Calculations on ordered Sn0.25Si0.75O2 [P3] (at 1.5 GPa) with GGA-PBEsol yield a hole effective mass (harmonic mean over directions) of 2.298 m_0.
With LAK, we obtain for W2Mo5N7 [P-6m2] a calculated bandgap of 0.00 eV.
With MACE-MPA-0+D3(BJ) (machine-learned potential), we obtain for TiLi2TeO6 [R3] an elastic constant C44 of 106.8 GPa, a ν_H of 0.221, a longitudinal acoustic velocity (polycrystalline average) of 7.488 km s⁻¹, a transverse acoustic velocity v_T in polycrystalline form of 4.482 km s⁻¹ and a θ_D from the mean sound velocity of 684.5 K.
Calculations on SnSi7C8 [P3m1] with GGA-PBE yield an a of 3.157 Å, a unit-cell edge length c of 20.74 Å, a density ρ of 3.817 g/cm3, a mean nearest-neighbour (NN) spacing of 1.904 Å, a smallest first-neighbour distance of tin of 2.054 Å and a longest Sn–neighbour distance in the first coordination sphere of 2.213 Å.